First-principles data

- KSnBr2F [#11], (001) surface: r2SCAN+rVV10 semilocal electron affinity 2.91 eV, semilocal ionisation energy 6.14 eV
- BaCu2SiS4 [#152]: r2SCAN (remark: no self-trapped carrier was found) hole self-trapping energy 0.00 eV
- Ti3ZnN [Pm-3m]: r2SCAN mean surface energy of the equilibrium shape 2.14 J/m², share of the equilibrium shape on its main form of face 64.7 %, flatness of the equilibrium shape 1, elongation of the equilibrium shape 1, sphericity of the equilibrium shape 0.92, formation energy of a 5 nm particle -0.744 eV per atom
- SrNiSn3 [#107]: PBEsol computed band gap 0.00 eV [observed: band gap 0 eV (a metal, no gap)]
- Ba2CuS3 [Pnma], (012) surface: r2SCAN work function 4.28 eV
- Zn7Be8IrS16 [P1]: HSE06 computed band gap 1.55 eV
- stannite Cu2CdSiTe4 [I-42m]: a search for surface states (r2SCAN) computed reach of empty surface states into the gap 0.00 eV, computed reach of filled surface states into the gap 0.00 eV, computed part of the gap that surface states fill 0.00 eV
- YBi2TaO7 [#74]: r2SCANh volume 14.2 Å³ per atom
- CdZn3Te4 [#215]: HSE06 computed least direct gap 2.04 eV
- orthorhombic BaGe2: r2SCAN net magnetic moment 0.00 μB per atom
- NaCu4S4 [#164]: r2SCAN formation energy -0.48 eV per atom
- RbRe3As2 [C2/m]: r2SCAN bulk modulus 67 GPa
- Fe3Co [#123]: r2SCAN formation energy -0.13 eV per atom
- TlPO3 [P-421c]: r2SCAN bulk modulus 26 GPa
- BaLu2ZnO5 [#62]: r2SCAN bulk modulus 146 GPa
- CaO2 [#15]: r2SCAN depth of the self-trapped hole's level 2.38 eV, hole self-trapping energy 1.001 eV